First-principles data

formula  space group  theory  remark  ΔH_mix relative to InVO4 (P2/c) and GaVO4 (P2/c) [meV atom⁻¹]
indium gallium vanadium oxide (InGa3V4O16)  C2  DFT-HSE06  -  12.54
indium gallium vanadium oxide (In3GaV4O16)  C2  SCAN+rVV10  doubtful: it includes the strain energy of another functional's geometry  12.59